Simulation summary

| compound | symmetry | theory | bulk elastic modulus [GPa] |
|---|---|---|---|
| tetragonal YCo₂P₂ (yttrium cobalt phosphide) | I4/mmm, No. 139 | HSE06 hybrid DFT | 166 |